crystal	symmetry	system	method	result
Ca3Pd9B2Sn	#164	Ca-site Zr (12-fold site), 1 in 6	r²SCAN	ΔE_sub -0.05 eV
SrCoSi	#129	neutral Si antisite on the Co site, 24-atom cell	MN15-L	mean density of states in a window of roughly ±0.4 eV centred on EF 0.642 states/eV per atom